When B5P2Bi2Sb in #160 (biaxially strained by -3.6% in the (11-20) plane, cell otherwise fixed) is calculated with r²SCAN, the elastic strain energy is 41.79 meV/atom and the mean in-plane stress (negative in compression) is -12.17 GPa. When Mn3Ge in #221 ([001] axis strained uniaxially by -3%) is calculated with PET-OMat-S (machine-learned potential), the elastic strain energy is 2.607 meV/atom and the axial stress under uniaxial loading (tensile positive) is -2.156 GPa. When MgZn3Hg2Te6 in #5 (ε_biax = -1.6% in the (001) plane) is calculated with PET-OMAD-S (machine-learned potential), the elastic strain energy is 2.274 meV/atom and the mean in-plane stress (negative in compression) is -0.752 GPa. When hexagonal germanium oxide ([1-100] axis strained uniaxially by +0.75%) is calculated with GGA-PBEsol, the elastic strain energy is 0.041 meV/atom and the axial stress under uniaxial loading (tensile positive) is 0.343 GPa. When RhPt2Cu4Ni in #139 (ε_biax = -1% in the (001) plane) is calculated with PET-OMat-S (machine-learned potential), the elastic strain energy is 1.199 meV/atom and the mean in-plane stress (negative in compression) is -1.504 GPa. When YWF6 in Fm-3m (+1% biaxial strain in the (001) plane) is calculated with CHGNet 0.3.0 (machine-learned potential), the elastic strain energy is 2.879 meV/atom and the mean in-plane stress (negative in compression) is 2.170 GPa. We ran GGA-PBEsol on rhombohedral barium bismuthate ([0001] axis strained uniaxially by -3%) and found that its elastic strain energy is 6.118 meV/atom and its axial stress under uniaxial loading (tensile positive) is -3.889 GPa. We ran PET-OMat-S (machine-learned potential) on cobalt metastannate (CoSnO3) in #148 ([0001] axis strained uniaxially by -2%) and found that its elastic strain energy is 2.127 meV/atom and its axial stress under uniaxial loading (tensile positive) is -2.881 GPa.